Simulation summary

Within HSE06, V2O3(OH)2 (C2/m) is found to have a max abs(m) in V atomic spheres of 0.78 μB.